GGA-PBEsol gives Cu2NaPSe2S2 [#42] a bulk elastic modulus of 59 GPa.